Calculated properties

| Compound | Space group | Method | Result |
|---|---|---|---|
| triclinic In₄AlSb₄As | #1 | PBE | density 5.179 g/cm³; mean distance to the nearest neighbour 2.697 Å; lattice constant a 6.461 Å; lattice constant b 7.885 Å; lattice constant c 7.906 Å; mean distance from Sb to its 4 nearest neighbours 2.834 Å |
| orthorhombic WNb₂VO₈ | #47 | PBE | density 6.611 g/cm³; mean distance to the nearest neighbour 2.001 Å; lattice constant a 2.905 Å; lattice constant b 6.862 Å; lattice constant c 6.912 Å; mean distance from V to its 6 nearest neighbours 2.028 Å |